First-principles data

We ran DFT-PBEsol on D019 Fe3Ga (space group #194) and found that its magnetization M is 1.60 μB per atom.
We ran DFT-r2SCAN on CoPt6Fe5 (space group #65) and found that its magnetization M is 1.68 μB per atom.
When Ba2EuSb2 (space group #164) is calculated with HSE06+SOC, the magnetization M is 1.39 μB per atom.
When Co2AgAl3 (space group #156) is calculated with DFT-PBEsol, the magnetization M is 0.52 μB per atom.
When Fe3Ni5 (space group #166) (under 2.5 GPa pressure) is calculated with MS-B86bl, the magnetization M is 1.40 μB per atom.
We ran vdW-DF-C09 on RbIrSbO6 (space group #149) and found that its magnetization M is 0.16 μB per atom.
We ran LAK on Fe2NiSn (space group #123) and found that its magnetization M is 1.44 μB per atom.
We ran DFT-PBEsol on rhombohedral Cr2Se3 (space group R-3) (-2% biaxial strain in the (0001) plane) and found that its magnetization M is 1.20 μB per atom.
We ran DFT-HSE06 on VSe (vanadium(II) selenide) (space group #63) and found that its magnetization M is 0.00 μB per atom.
When MnFe3PtCo (space group #25) is calculated with DFT-PBEsol (remark: doubtful), the magnetization M is 0.98 μB per atom.
When CoRu2Ni (space group #123) is calculated with DFT (LDA) (remark: doubtful), the magnetization M is 0.22 μB per atom.
When MnFe3B4 (space group #25) is calculated with HISS, the magnetization M is 1.18 μB per atom.